r2SCAN run on Ni2PtSi (space group I4/mcm) finished: Ni 3d PDOS at EF (states/eV/Ni atom) = 0.35, Pt 5d PDOS at EF (states/eV/Pt atom) = 0.19, Si 3p PDOS at EF (states/eV/Si atom) = 0.074